exchange reaction AlH(CH3)2(g) + AlCl3(g) → AlH(CH3)Cl(g) + Al(CH3)Cl2(g) | PW6B95-D3(BJ)//ωB97X-D3(BJ) (remark: not checked against measurements) | reaction enthalpy at 298 K -31.8 kJ/mol
gas-phase reaction P(tBu)3 → PH(tBu)2 + Me2C=CH2 | ωB97M-V//PBE0-D3(BJ) (remark: not checked against measurements) | reaction enthalpy at 298 K 37.4 kJ/mol | Gibbs energy of reaction at 298 K and 1 bar -26 kJ/mol | Gibbs energy of reaction at 500 K and 1 bar -69 kJ/mol | Gibbs energy of reaction at 700 K and 1 bar -110 kJ/mol
gas-phase reaction Zn(iPr)2 + NH3 → Zn(iPr)(NH2) + C3H8 | ωB97M(2)//PBE0-D3(BJ) (remark: not checked against measurements) | reaction enthalpy at 298 K -57.5 kJ/mol
gas-phase reaction CH3 → CH2 + H | rev-vdW-DF2//PBE0-D3(BJ) | reaction enthalpy at 298 K 464.7 kJ/mol
gas-phase reaction HfCpCl3 + cyclo[OSiH2OSiH2OSiH2OSiH2] → Hf(OSiH2OSiH2OSiH2OSiH2(cyclo[CHCHCHCHCH]))Cl3, second reactant: a molecular model of a siloxane ring of four Si; surface modeled: silica | r2SCAN-D4//ωB97X-D3(BJ) (remark: not checked against measurements; the new group bends back onto the metal, which a surface may not allow) | reaction enthalpy at 298 K 54.1 kJ/mol
gas-phase reaction HfCp(NMe2)3 + NH3 → Hf(NH2)(NMe2)3 + CpH | r2SCAN-D4//PBE0-D3(BJ) (remark: not checked against measurements) | reaction enthalpy at 298 K 79.3 kJ/mol
gas-phase abstraction reaction of O atoms with SiH3N(CH3)2 to give SiH2N(CH3)2 and OH | CCSD(T)//ωB97X-D3(BJ) | reaction enthalpy at 298 K -51.7 kJ/mol
the gas-phase reaction AlH2(CH3O) → AlH3 + HCHO | ωB97M-V//PBE0-D3(BJ) (remark: this method missed its lab check) | reaction enthalpy at 298 K 223.4 kJ/mol